Relaxed structures from a DFT study of SiBrCl adsorbed on Si-terminated Mo5Si3(110)

They can include metastable forms and reference structures, such as a clean host or a free molecule. Learned potentials proposed many of the starting structures, and made any amorphous part.

A slab (BrClMo30Si25), relaxed in rev-vdW-DF2 with the first 21 atoms held:
57
Lattice="10.0396 0 0 -0.743 10.012 0 0 0 22.5" pbc="T T F"
Si 9.141 0.834 6
Si 7.344 2.503 6
Si 5.547 4.172 6
Si 3.75 5.84 6
Si 1.953 7.509 6
Si 0.156 9.178 6
Mo 6.842 0.161 7.01
Mo 1.4 1.508 7.01
Mo 3.248 3.498 7.01
Mo 7.846 4.845 7.01
Mo -0.346 6.835 7.01
Mo 4.251 8.183 7.01
Si 4.121 0.834 7.129
Si 0.527 4.172 7.129
Si 6.973 7.509 7.129
Mo 8.93 2.409 8.058
Mo 5.758 2.597 8.058
Mo 5.335 5.746 8.058
Mo 2.164 5.935 8.058
Mo 1.741 9.083 8.058
Mo 8.61 9.272 8.058
Mo 5.004 0.015 9.419
Si 0.785 0.844 9.405
Si 7.47 0.831 9.38
Mo 3.236 1.656 9.436
Mo 1.413 3.349 9.437
Si 3.864 4.161 9.405
Si 7.218 4.175 9.381
Mo -0.356 4.991 9.419
Mo 7.854 6.691 9.426
Si 0.276 7.511 9.381
Si 3.63 7.507 9.38
Mo 6.092 8.327 9.426
Mo 8.95 2.421 10.73
Mo 5.737 2.584 10.731
Mo 5.34 5.75 10.724
Mo 2.153 5.914 10.73
Mo 1.752 9.105 10.731
Mo 8.606 9.267 10.724
Mo 6.837 0.155 11.735
Mo 7.85 4.848 11.737
Mo -0.349 6.83 11.737
Mo 4.256 8.188 11.735
Si 4.146 0.811 11.805
Si 0.503 4.194 11.803
Si 6.973 7.508 11.834
Mo 1.367 1.473 11.872
Mo 3.28 3.534 11.872
Si 7.343 2.502 12.746
Si 1.954 7.51 12.746
Si 9.11 0.834 12.773
Si 5.579 4.171 12.773
Si 3.747 5.872 12.773
Si 0.158 9.146 12.773
Si 2.323 2.503 13.941
Br 3.639 1.284 15.337
Cl 1.127 3.611 15.26

A slab (BrClMo30Si25), relaxed in rev-vdW-DF2 with the first 21 atoms held:
57
Lattice="10.0396 0 0 -0.743 10.012 0 0 0 22.5" pbc="T T F"
Si 9.141 0.834 6
Si 7.344 2.503 6
Si 5.547 4.172 6
Si 3.75 5.84 6
Si 1.953 7.509 6
Si 0.156 9.178 6
Mo 6.842 0.161 7.01
Mo 1.4 1.508 7.01
Mo 3.248 3.498 7.01
Mo 7.846 4.845 7.01
Mo -0.346 6.835 7.01
Mo 4.251 8.183 7.01
Si 4.121 0.834 7.129
Si 0.527 4.172 7.129
Si 6.973 7.509 7.129
Mo 8.93 2.409 8.058
Mo 5.758 2.597 8.058
Mo 5.335 5.746 8.058
Mo 2.164 5.935 8.058
Mo 1.741 9.083 8.058
Mo 8.61 9.272 8.058
Mo 4.998 0.015 9.432
Si 0.777 0.825 9.381
Si 7.474 0.827 9.38
Mo 3.237 1.649 9.431
Mo 1.41 3.351 9.428
Si 3.876 4.166 9.382
Si 7.219 4.171 9.384
Mo -0.354 4.994 9.431
Mo 7.854 6.686 9.421
Si 0.272 7.513 9.38
Si 3.611 7.521 9.375
Mo 6.088 8.326 9.424
Mo 8.947 2.442 10.719
Mo 5.742 2.575 10.738
Mo 5.358 5.761 10.726
Mo 2.137 5.918 10.716
Mo 8.61 9.246 10.746
Mo 1.723 9.09 10.775
Mo 6.835 0.145 11.727
Mo 1.415 1.556 11.727
Mo 3.234 3.486 11.736
Mo 4.283 8.191 11.712
Si 4.119 0.831 11.842
Si 0.526 4.177 11.84
Mo 7.842 4.836 11.759
Mo -0.349 6.815 11.813
Si 6.977 7.51 11.802
Si 9.133 0.849 12.719
Si 3.744 5.829 12.734
Si 2.006 7.493 12.744
Si 7.345 2.498 12.765
Si 5.547 4.171 12.769
Si 0.185 9.264 12.897
Si 9.416 7.34 14.207
Br 7.485 7.868 15.277
Cl 0.612 6.78 15.79
